Calculated properties

monoclinic AsBa6Bi2P (P21/c)
functional: r2SCAN+rVV10 shifted to the HSE06 gap
calculated energy difference ΔE (absorption onset minus band gap): 0.18 eV
photon energy at which the direct absorption coefficient reaches 10 μm⁻¹: 2.03 eV
α_direct at λ = 589 nm: 14 per μm
ideal solar cell efficiency for a 0.5 μm thick absorber with direct absorption only: 27.3 %